Computed values

| Compound | Space group | System | Theory | Result |
|---|---|---|---|---|
| BaMg₂La | No. 225 | - | r2SCAN meta-GGA | single-crystal elastic constant C44 26.02 GPa; isotropic Poisson ratio (VRH) 0.253; polycrystalline P-wave velocity 3.402 km/s; vt (polycrystal) 1.957 km/s; elastic Debye temperature θD 195.8 K |
| Mg₂PtAl | No. 194 | - | EAM (force field) | single-crystal elastic constant C44 21.93 GPa; isotropic Poisson ratio (VRH) 0.381; polycrystalline P-wave velocity 3.540 km/s; vt (polycrystal) 1.552 km/s; elastic Debye temperature θD 191.9 K |
| CeRuSbO | No. 129 | at the lattice parameters of CeRuAsO | MACE-MPA-0 (machine-learned potential) | single-crystal elastic constant C44 79.68 GPa; isotropic Poisson ratio (VRH) 0.349; polycrystalline P-wave velocity 5.166 km/s; vt (polycrystal) 2.490 km/s; elastic Debye temperature θD 325.2 K |
| MoCo₄Pt | No. 216 | - | DFT (PBEsol) | single-crystal elastic constant C44 130.5 GPa; maximum spin magnetic moment on a single atom 0.808 μ_B; isotropic Poisson ratio (VRH) 0.286; polycrystalline P-wave velocity 5.835 km/s; vt (polycrystal) 3.196 km/s; elastic Debye temperature θD 468.5 K |
| Hf₃Zr₃RuSb₂ | No. 189 | - | PET-MAD-S 1.6 (machine-learned potential) | single-crystal elastic constant C44 67.16 GPa; isotropic Poisson ratio (VRH) 0.304; polycrystalline P-wave velocity 4.243 km/s; vt (polycrystal) 2.250 km/s; elastic Debye temperature θD 269.6 K |
| ZrRh₄Au₄ | No. 139 | - | PET-OMat-S (machine-learned potential) | single-crystal elastic constant C44 100.3 GPa; isotropic Poisson ratio (VRH) 0.331; polycrystalline P-wave velocity 4.348 km/s; vt (polycrystal) 2.187 km/s; elastic Debye temperature θD 287.8 K |
| Co₂Ag₂Ni | No. 107 | - | EAM (force field) | single-crystal elastic constant C44 68.87 GPa; isotropic Poisson ratio (VRH) 0.367; polycrystalline P-wave velocity 4.262 km/s; vt (polycrystal) 1.950 km/s; elastic Debye temperature θD 273.5 K |
| PtAu4Ag4 | I4/mmm | - | EAM (force field) | single-crystal elastic constant C44 51.62 GPa; isotropic Poisson ratio (VRH) 0.390; polycrystalline P-wave velocity 3.530 km/s; vt (polycrystal) 1.502 km/s; elastic Debye temperature θD 198.7 K |
| HfCrPt₆ | No. 123 | - | MACE-MPA-0 (machine-learned potential) | single-crystal elastic constant C44 110.4 GPa; isotropic Poisson ratio (VRH) 0.322; polycrystalline P-wave velocity 4.426 km/s; vt (polycrystal) 2.270 km/s; elastic Debye temperature θD 301.5 K |
| RhCo2Ru2Al5 | P4/mmm | - | r2SCAN meta-GGA | single-crystal elastic constant C44 135.3 GPa; isotropic Poisson ratio (VRH) 0.248; polycrystalline P-wave velocity 7.137 km/s; vt (polycrystal) 4.133 km/s; elastic Debye temperature θD 588.3 K |
| In₂B₂Al₃P₇ | No. 160 | - | GFN1-xTB (tight binding) | single-crystal elastic constant C44 29.40 GPa; isotropic Poisson ratio (VRH) 0.340; Vickers hardness (empirical model) 4.577 GPa; polycrystalline P-wave velocity 6.220 km/s; vt (polycrystal) 3.062 km/s; elastic Debye temperature θD 376.2 K |
| Ag₇Cu | No. 123 | - | GFN1-xTB (tight binding) | single-crystal elastic constant C44 33.18 GPa; isotropic Poisson ratio (VRH) 0.405; polycrystalline P-wave velocity 3.868 km/s; vt (polycrystal) 1.543 km/s; elastic Debye temperature θD 197.7 K |